- bare Co(0001), Mo atom (in Cl2Mo; bonded to 2 Cl, and to 4 Co of the surface) of the adsorbed product of the step MoCl3* → MoCl2* + Cl* (earlier: MoCl5 dissociates at its bond to Cl, then the fragment gives Cl to the face), coverage 1.19 per nm²: r²SCAN+rVV10 (remark: the product may have lower forms) bond length Mo-Cl 2.30 Å, shortest bond length Mo-Co (to the surface) 2.21 Å, longest bond length Mo-Co (to the surface) 2.78 Å, height above the adsorbate-free surface's top heavy atom 1.8 Å